## clean Co(0001) surface, surface Co atom (bonded to 9 Co, and to O of the adsorbate; 0.1 Å above the adsorbate-free surface's top heavy atom; one of 2 alike) beside intact adsorbed acetic acid, coverage 1.19 × 10¹⁴ cm⁻²
PBEsol ΔSCF on r²SCAN+rVV10 geometries results
remark: about the mean of a spin-split line
ΔEB(Co 2p3/2) relative to the substrate line: -0.24 eV

## bare CoSi2(111), ending in a Si-Co-Si trilayer, surface Co atom (bonded to H and 7 Si; 0.6 Å below the adsorbate-free surface's top heavy atom) beside reacted HBr (split into Br (on Co and Si) and H (on Co)), coverage 0.91 per nm²
r²SCAN ΔSCF on r²SCAN+rVV10 geometries results
remark: its lab check passed, but had no case like this; other products may be lower
ΔEB(Co 2p3/2) relative to the substrate line: 0.00 eV
Co 2p3/2 core-level shift excluding final-state screening, relative to the same line of the substrate: 0.09 eV
final-state term of ΔEB(Co 2p3/2) relative to the substrate peak: -0.09 eV